Computed values

[HSE06 ΔSCF on r²SCAN+rVV10 geometries] hydroxylated α-Al2O3(0001) (15.3 bridging OH/nm²), O atom (in C10H14IrO4; bonded to C and Ir; O-C 1.28 Å, O-Ir 2.04 Å) of the adsorbed product of the step O-H* + Ir(acac)3 → O-Ir(acac)2* + Hacac, 0.73 nm⁻² coverage (remark: its lab check passed, but had no case like this; the product may have lower forms): core-level O 1s binding energy (from the vacuum level of the adsorbate-free surface, calibrated to one measured line) = 535.26 eV, core-level O 1s binding-energy shift (relative to the substrate's own line) = 1.11 eV
[HSE06 ΔSCF on r²SCAN+rVV10 geometries] α-quartz SiO2(10-10) with 7.6 vicinal silanols per nm², surface O atom (bonded to Si, and to O of the adsorbate; 2.2 Å below the adsorbate-free surface's top heavy atom) beside adsorbed atomic O, 0.76 nm⁻² coverage (remark: its lab check passed, but had no case like this; at best metastable, as a reacted form is lower; a bond of the surface opens; less sure, as electrons probably drifted into a level that the hole pulls down): core-level O 1s binding energy (from the vacuum level of the adsorbate-free surface, calibrated to one measured line) = 539.33 eV, core-level O 1s binding-energy shift (relative to the substrate's own line) = 1.24 eV
[HSE06 ΔSCF on r²SCAN+rVV10 geometries] hydroxylated monoclinic HfO2(-111) surface (2.3 terminal OH/nm², 2.3 bridging OH/nm²), O atom (in C4FeO4; bonded to C; one of 2 alike) of the adsorbed product of the step Fe(CO)5 → Fe(CO)4* + CO, 0.76 nm⁻² coverage (remark: its lab check passed, but had no case like this; the product may have lower forms; less sure, as electrons probably drifted into a level that the hole pulls down): core-level O 1s binding energy (from the vacuum level of the adsorbate-free surface, calibrated to one measured line) = 538.80 eV, core-level O 1s binding-energy shift (relative to the substrate's own line) = 3.60 eV
[r²SCAN ΔSCF on r²SCAN+rVV10 geometries] hydroxylated β-Ga2O3(010), with 5.8 terminal OH and 5.8 bridging OH per nm², surface O atom (bonded to 2 H and Ga; donating 2 H bonds to O; 0.1 Å below the adsorbate-free surface's top heavy atom) beside reacted MoF6 (split into F5MoO (with O from the slab, on Ga) and F (on Ga)), coverage 0.73 per nm² (remark: its lab check passed, but had no case like this; other products may be lower): core-level O 1s binding energy (from the vacuum level of the adsorbate-free surface, calibrated to one measured line) = 538.00 eV, core-level O 1s binding-energy shift (relative to the substrate's own line) = 2.26 eV, initial-state part of the O 1s shift (relative to the substrate's own line) = 1.09 eV, final-state (screening) part of the O 1s shift (relative to the substrate's own line) = 1.17 eV
[r²SCAN ΔSCF on r²SCAN+rVV10 geometries] pristine (-111) facet of m-ZrO2, surface O atom (bonded to 3 Zr, and to Zr of the adsorbate; 0.4 Å below the adsorbate-free surface's top heavy atom) beside intact adsorbed Zr(NEtMe)4, 0.75 nm⁻² coverage (remark: its lab check passed, but had no case like this): core-level O 1s binding energy (from the vacuum level of the adsorbate-free surface, calibrated to one measured line) = 534.92 eV, core-level O 1s binding-energy shift (relative to the substrate's own line) = -0.23 eV, initial-state part of the O 1s shift (relative to the substrate's own line) = -0.13 eV, final-state (screening) part of the O 1s shift (relative to the substrate's own line) = -0.10 eV
[HSE06 ΔSCF on r²SCAN+rVV10 geometries] TiO2(110) (rutile, clean surface), surface O atom (bonded to 3 Ti, and to Hf of the adsorbate; 1.2 Å below the adsorbate-free surface's top heavy atom) beside reacted Hf(NMe2)4 (split into C6H18HfN3 (on O and Ti) and C2H6N (on Ti)), 0.87 nm⁻² coverage (remark: its lab check passed, but had no case like this; other products may be lower): core-level O 1s binding energy (from the vacuum level of the adsorbate-free surface, calibrated to one measured line) = 536.38 eV, core-level O 1s binding-energy shift (relative to the substrate's own line) = 0.23 eV
[HSE06 ΔSCF on r²SCAN+rVV10 geometries] amorphous InGaZnO4 with 6.9 OH per nm², surface O atom (bonded to 2 Ga, and to Ta of the adsorbate; 1.5 Å below the adsorbate-free surface's top heavy atom) beside the adsorbed product of the step O-Ta(NtBu)(NEt2)2* + H2O → O-Ta(NtBu)(NEt2)(OH)* + HNEt2 (earlier: Ta(NtBu)(NEt2)3 binds at O-H and loses NEt2 as HNEt2), coverage 0.86 per nm² (remark: its lab check passed, but had no case like this; one small patch, and a learned potential made the glass; the surface is metastable, as it has a lower form; the product may have lower forms): core-level O 1s binding energy (from the vacuum level of the adsorbate-free surface, calibrated to one measured line) = 535.28 eV, core-level O 1s binding-energy shift (relative to the substrate's own line) = 0.75 eV